Calculated properties

Task: estimate the PBE result for trigonal NiZnSn2 (P-3m1) (ε_biax = -1% in the (0001) plane).
Answer: relative change in the (0001) interplanar spacing 0.630 %

Task: estimate the PBEsol result for rhombohedral ordered In0.6Ga0.4Sb (R3m) (ε_biax = +1.5% in the (0001) plane).
Answer: relative change in the (0001) interplanar spacing -0.883 %

Q: What does PBEsol give for rhombohedral InBP2 (R3m) (ε_biax = +2.4% in the (0001) plane)?
A: The relative change in the (0001) interplanar spacing is -1.071 %.

Q: What does PBEsol give for trigonal ZnSiN2 (P3m1) (ε_biax = +2.4% in the (0001) plane)?
A: The relative change in the (0001) interplanar spacing is -1.075 %.

Task: estimate the PBE result for rhombohedral ordered Al0.5Ga1.5O3 (R3) (ε_biax = +1% in the (0001) plane).
Answer: relative change in the (0001) interplanar spacing -0.633 %

Q: What does PBEsol give for GeSi4C (P3m1) (-1% biaxial strain in the (0001) plane)?
A: The relative change in the (0001) interplanar spacing is 0.475 %.

Q: What does PBEsol give for rhombohedral AlInGa2S6 (R3) (ε_biax = +1.2% in the (0001) plane)?
A: The relative change in the (0001) interplanar spacing is -0.909 %.

Task: estimate the r2SCAN result for NiAs-type PtSb (ε_biax = -2% in the (0001) plane).
Answer: relative change in the (0001) interplanar spacing 2.217 %

Q: What does PBE give for rhombohedral ordered NiGe0.25Si0.75 (R3) (ε_biax = +0.5% in the (0001) plane)?
A: The relative change in the (0001) interplanar spacing is -0.538 %.

Q: What does rVV10 give for h-BN (P6_3/mmc) (ε_biax = -1.2% in the (0001) plane)?
A: The relative change in the (0001) interplanar spacing is -0.197 %.

Q: What does rev-vdW-DF2 give for hexagonal ordered MoSe0.5Te1.5 (P-6m2) (ε_biax = -1% in the (0001) plane)?
A: The relative change in the (0001) interplanar spacing is 0.483 %.

Q: What does PBE give for rhombohedral Zr3NbC4 (R-3m) (ε_biax = +1% in the (0001) plane)?
A: The relative change in the (0001) interplanar spacing is -0.573 %.

Task: estimate the PBEsol result for InAl3N3As (P3m1) (+3% biaxial strain in the (0001) plane).
Answer: relative change in the (0001) interplanar spacing -2.277 %

Q: What does r2SCAN give for trigonal In3P2As (P3m1) (ε_biax = -0.5% in the (0001) plane)?
A: The relative change in the (0001) interplanar spacing is 0.288 %.

Q: What does PBE+D3(BJ) give for trigonal MoSeTe (P3m1) (ε_biax = +0.75% in the (0001) plane)?
A: The relative change in the (0001) interplanar spacing is -0.319 %.

Task: estimate the PBE result for trigonal YLuO3 (P3m1) (ε_biax = +2.4% in the (0001) plane).
Answer: relative change in the (0001) interplanar spacing -2.559 %

Q: What does PBE+D3(BJ) give for trigonal TiS2 (P-3m1) (ε_biax = -2.4% in the (0001) plane)?
A: The relative change in the (0001) interplanar spacing is 0.954 %.

Task: estimate the PBEsol result for trigonal EuGeN2 (P3m1) (ε_biax = -2% in the (0001) plane).
Answer: relative change in the (0001) interplanar spacing 2.073 %

Task: estimate the PBEsol result for rhombohedral Co7NiSi8 (R3) (ε_biax = -0.75% in the (0001) plane).
Answer: relative change in the (0001) interplanar spacing 0.582 %

Q: What does PBE+D3(BJ) give for hexagonal HfVS4 (P-6m2) (ε_biax = +1.6% in the (0001) plane)?
A: The relative change in the (0001) interplanar spacing is -0.810 %.

Q: What does PBEsol give for Li7NbO6 (R3) (-2% biaxial strain in the (0001) plane)?
A: The relative change in the (0001) interplanar spacing is 1.466 %.

Task: estimate the PBEsol result for hexagonal NbW4MoC6 (P-6m2) (ε_biax = -2% in the (0001) plane).
Answer: relative change in the (0001) interplanar spacing 0.788 %

Task: estimate the PBEsol result for delafossite CuAlO2 (R-3m) (ε_biax = -1.6% in the (0001) plane).
Answer: relative change in the (0001) interplanar spacing 0.515 %

Task: estimate the PBEsol result for hexagonal Co6ZrSiGe5 (P6mm) (ε_biax = +1.5% in the (0001) plane).
Answer: relative change in the (0001) interplanar spacing -0.775 %